Crystal  Space group  Functional  Remark  Piezoelectric modulus e31 [C m⁻²]  Piezoelectric modulus e32 [C m⁻²]  Piezoelectric modulus e33 [C m⁻²]  Piezoelectric modulus e34 [C m⁻²]  Piezoelectric modulus e35 [C m⁻²]  Piezoelectric modulus e36 [C m⁻²]
Be2(BO3)(OH)·H2O  P1  r2SCAN+rVV10 and r2SCAN  signs depend on the cell's orientation  0.24  0.11  0.19  0.18  -0.01  -0.03